## C$_5$H$_3$Cl$_2$HgI$_2$Bi [C2/c]
HSE06+D3(BJ) results
calculated E$_g$ (direct): 2.408 eV

## LiH$_3$O$_2$ [C2/m], biaxially strained by -1.5% in the (001) plane
rev-vdW-DF2 results
electron effective mass m*: 0.56 m_0

## Pb$_3$Mg$_2$Se$_3$S$_2$ [Imm2], +1.5% [100] uniaxial strain, lateral dimensions fixed
PBEsol results
calculated E$_g$: 0.8 eV

## Mo$_3$Sb$_7$ [Im$\bar{3}$m]
PBEsol results
mean atomic volume: 22 Å³/atom

## beta-O
rVV10 results
mean atomic volume: 18 Å³/atom

## TaMo$_2$TiSe$_8$ [P$\bar{6}$m2], constrained to the TiMo$_2$TaS$_8$ lattice
r²SCAN+rVV10 results
average distance from each atom to its closest neighbor: 2.512 Å
mean bond length between the Se site and its 3 nearest neighbours: 2.512 Å

## Mo$_2$VTiO$_6$ [R3]
r2SCAN results
mean atomic volume: 10 Å³/atom

## Gd$_4$Rb$_3$CsTe$_8$ [R$\bar{3}$m]
HSE12 results
mean atomic volume: 39 Å³/atom

## CaBa$_4$O$_5$ [I4/m], constrained to the Sr$_4$CaO$_5$ lattice
B1WC results
calculated E$_g$ (direct): 3.240 eV

## Ir$_3$Co$_3$Mo$_4$ [P3m1]
MACE-MPA-0 (machine-learned potential) results
formation enthalpy: 0.1 eV atom⁻¹

## Ga$_2$Cu$_3$Ag$_3$ [Pmmm]
PBEsol results
lowest zone-center optical phonon frequency (negative if imaginary): 58.27 cm^-1

## W$_8$Mo [I4/mmm]
MACE-MPA-0 (machine-learned potential) results
formation enthalpy: 0.0 eV atom⁻¹